[PW6B95-D3(BJ)//ωB97X-D3(BJ)] In(NH₂)F₂···NH₃ precursor complex on the gas-phase protolysis pathway to In(NH₂)₂F + HF, singlet (remark: not checked against measurements): H_rel (298 K, separated reactants as zero) = -108.2 kJ/mol
[ωB97M-V//ωB97X-D3(BJ)] reactant complex of the gas-phase oxidative addition Mo(EtCp)2 + CH3CH2I → Mo(C2H5)(EtCp)2I, triplet (remark: not checked against measurements): H_rel (298 K, separated reactants as zero) = -17.9 kJ/mol
[PW6B95-D3(BJ)//ωB97X-D3(BJ)] entrance-channel complex for gas-phase formation of Y(SiClF₂)Cl₂ from YCl₃ and SiF₂ by insertion, singlet (remark: not checked against measurements): H_rel (298 K, separated reactants as zero) = -112.6 kJ/mol
[PW6B95-D3(BJ)//ωB97X-D3(BJ)] reactant complex of the gas-phase abstraction Ti(CH3CH(CH3)O)4 + OH → Ti(CH3CH(CH2)O)(CH3CH(CH3)O)3 + H2O, doublet (remark: not checked against measurements): H_rel (298 K, separated reactants as zero) = -72.4 kJ/mol
[PBE0-D3(BJ)//ωB97X-D3(BJ)] pre-reaction adduct for gas-phase formation of Mo(OSiH₃)Cl₄ and HCl from MoCl₅ and SiH₃OH, doublet; second reactant: a molecular model of a lone silanol, in its smallest model; surface modeled: silica (remark: not checked against measurements): H_rel (298 K, separated reactants as zero) = -53.2 kJ/mol
[PW6B95-D3(BJ)//ωB97X-D3(BJ)] product complex for the gas-phase ligand-exchange reaction WCl₅ + GeH₄ → WHCl₄ + GeH₃Cl, doublet (remark: not checked against measurements; strong spin-orbit coupling is left out): H_rel (298 K, separated reactants as zero) = -4.8 kJ/mol
[r2SCAN-D4//ωB97X-D3(BJ)] intermediate of the gas-phase reaction Hf(CH3O)3Cp + Si(OH)3(Si(OH)3) → Hf(Si(OH)3)(CH3O)2Cp + Si(OH)3(OCH3), singlet, whose only reacting bonds are the old Hf-O and the new Si-O; second reactant: a molecular model of an oxygen vacancy, which is an Si-Si bond; surface modeled: silica (remark: not checked against measurements): H_rel (298 K, separated reactants as zero) = -33.7 kJ/mol
[PBE0-D3(BJ)//ωB97X-D3(BJ)] product-side complex in the gas-phase protolytic ligand exchange Pt(NH₂)₂F₄ + NH₃ → Pt(NH₂)₃F₃ + HF, singlet (remark: not checked against measurements; spin-contaminated; a species has a lower, rearranged form): H_rel (298 K, separated reactants as zero) = -92.8 kJ/mol
[PW6B95-D3(BJ)//ωB97X-D3(BJ)] gas-phase adduct of IrCl(CO)₂ with CH₃CH₂I preceding oxidative addition to form Ir(C₂H₅)ClI(CO)₂, singlet (remark: not checked against measurements): H_rel (298 K, separated reactants as zero) = -98.5 kJ/mol
[r2SCAN-D4//ωB97X-D3(BJ) (ωB97X-V for some structures)] product complex for the gas-phase ligand-exchange reaction ReCl₅ + SiH(CH₃)₃ → ReHCl₄ + SiCl(CH₃)₃, triplet (remark: not checked against measurements; strong spin-orbit coupling is left out): H_rel (298 K, separated reactants as zero) = -76.0 kJ/mol
[ωB97M-V//ωB97X-D3(BJ)] the reactant complex of the gas-phase abstraction Ru(cymene)(chd) + OH → Ru(cyclo[C(CH(CH2)(CH3))CHCHC(CH3)CHCH])(chd) + H2O, doublet; chd: 1,3-cyclohexadiene, cymene: p-cymene (remark: not checked against measurements): H_rel (298 K, separated reactants as zero) = -127.9 kJ/mol
[ωB97M-V//ωB97X-D3(BJ)] AlH(CH₃)₂···CH₃SH precursor complex on the gas-phase protolysis pathway to AlH(CH₃S)(CH₃) + CH₄, singlet (remark: not checked against measurements): H_rel (298 K, separated reactants as zero) = -59.3 kJ/mol
[ωB97M-V//ωB97X-D3(BJ)] entrance-channel complex for gas-phase formation of GeH₃SiHI₂ from SiH₂I₂ and GeH₂ by insertion, singlet (remark: not checked against measurements): H_rel (298 K, separated reactants as zero) = -44.0 kJ/mol
[ωB97M-V//ωB97X-D3(BJ)] the product complex of the gas-phase abstraction WCl5 + GeH3 → WCl4 + GeH3Cl, triplet (remark: not checked against measurements; strong spin-orbit coupling is left out): H_rel (298 K, separated reactants as zero) = -201.0 kJ/mol
[ωB97M-V//ωB97X-D3(BJ)] reactant complex of the gas-phase oxidative addition Ru(cod)(CO)2 + SiH2Cl2 → RuH(SiHCl2)(cod)(CO)2, singlet; cod: 1,5-cyclooctadiene (remark: not checked against measurements): H_rel (298 K, separated reactants as zero) = -38.7 kJ/mol
[PW6B95-D3(BJ)//ωB97X-D3(BJ)] precursor complex in the gas-phase ligand metathesis of Ta(CH₃)₃Cl₂ with SiH₃N(CH₃)₂ yielding Ta(N(CH₃)₂)(CH₃)₂Cl₂ and SiH₃CH₃, singlet (remark: not checked against measurements): H_rel (298 K, separated reactants as zero) = -21.1 kJ/mol
[r2SCAN-D4//ωB97X-D3(BJ)] gas-phase CrO₂Cl₂ + SiCl₃ abstraction product complex before separation into CrO₂Cl and SiCl₄, doublet (remark: not checked against measurements): H_rel (298 K, separated reactants as zero) = -164.5 kJ/mol
[ωB97M-V//ωB97X-D3(BJ)] product complex for the gas-phase ligand-exchange reaction In(CH₃)F₂ + Al(CH₃)₃ → In(CH₃)₂F + Al(CH₃)₂F, singlet (remark: not checked against measurements): H_rel (298 K, separated reactants as zero) = -323.4 kJ/mol
[PBE0-D3(BJ)//ωB97X-D3(BJ)] YCl₃···N₂H₄ precursor complex on the gas-phase protolysis pathway to Y(NH₂NH)Cl₂ + HCl, singlet (remark: not checked against measurements): H_rel (298 K, separated reactants as zero) = -150.7 kJ/mol
[PW6B95-D3(BJ)//ωB97X-D3(BJ)] ligand-transfer intermediate in the gas-phase reaction InH(CH₃)₂ + BH₃ → InH₂(CH₃) + BH₂CH₃, singlet, with both the old and the new bonds (remark: not checked against measurements): H_rel (298 K, separated reactants as zero) = -119.8 kJ/mol
[r2SCAN-D4//ωB97X-D3(BJ)] the reactant complex of the gas-phase oxidative addition Rh(hfac)(CO) + SiH2Cl2 → Rh(SiH2Cl)(hfac)Cl(CO), singlet; hfac: hexafluoroacetylacetonate (remark: not checked against measurements): H_rel (298 K, separated reactants as zero) = -98.1 kJ/mol
[ωB97M-V//ωB97X-D3(BJ)] product complex of the gas-phase silylation Sc(Me-amd)Cp2 + SiH4 → Sc(SiH3)Cp2 + HMe-amd, singlet; HMe-amd: N,N'-dimethylacetamidine, Me-amd: N,N'-dimethylacetamidinate (remark: not checked against measurements): H_rel (298 K, separated reactants as zero) = 58.1 kJ/mol
[r2SCAN-D4//ωB97X-D3(BJ)] Hf(OH)I₃···H₂O precursor complex on the gas-phase protolysis pathway to Hf(OH)₂I₂ + HI, singlet (remark: not checked against measurements): H_rel (298 K, separated reactants as zero) = -64.9 kJ/mol
[r2SCAN-D4//ωB97X-D3(BJ)] reactant complex of the gas-phase abstraction Co(EtCp)2 + OH → Co(cyclo[C(CHCH3)CHCHCHCH])(EtCp) + H2O, triplet (remark: not checked against measurements): H_rel (298 K, separated reactants as zero) = -139.3 kJ/mol